Simulation summary

Q: What does PET-MAD-S 1.6 (machine-learned potential) give for the cesium scandium cadmium bromide CsScCdBr6 [P312, #149]?
A: The second-order elastic constant C44 is 6.44 GPa, the Poisson's ratio from the Hill-averaged bulk and shear moduli is 0.339, the v_L (polycrystal) is 2.650 km s⁻¹, the v_t (polycrystal) is 1.308 km s⁻¹ and the θ_D^el is 129.1 K.

Task: estimate the DFT-PBEsol result for Co substituting for Ni (site 1 of 4) in ScMn3Ni8 [P3m1] (1 in 24).
Answer: density of states within about 0.4 eV of the Fermi energy 0.901 states/eV per atom, spin polarization around the Fermi energy -34.75 %, cell spin magnetic moment 44.21 μ_B and maximum local spin moment 3.622 μ_B

Q: What does TM give for the Sb_Ni defect in face-centered cubic Ni (1 out of 27) (remark: doubtful)?
A: The cell spin magnetic moment is 14.48 μ_B.

Task: estimate the DFT-PBEsol result for the Ru_Ti defect in lead titanium niobium oxide Pb2TiNbO6 [P4/mmm, #123] (1 out of 4).
Answer: substitution energy E_sub 5.29 eV